DFT results

PBE+U predicts that Li2V3BiO8 in C2/c has a cell volume per atom of 12.7 Å3/atom.

PBEsol predicts that Sn2Si2CGe3 in R3m (under biaxial strain of -2% in the (0001) plane) has a cell volume per atom of 20.8 Å3/atom.